Computed values

When a (10-14)-oriented surface of Mo6Fe7 (R-3m) is calculated with r2SCAN meta-GGA, the surface energy γ is 2.84 J/m^2.
When a (110)-oriented surface of CsHg8 (I4/mmm) is calculated with r2SCAN meta-GGA, the surface energy γ is 0.17 J/m^2.
When the (10-1) surface of monoclinic Ga2S3 (Cc) is calculated with r2SCAN meta-GGA, the surface energy γ is 0.50 J/m^2.
When the (21-30) surface of K6MnS4 (P63mc) is calculated with r2SCAN meta-GGA, the surface energy γ is 0.32 J/m^2.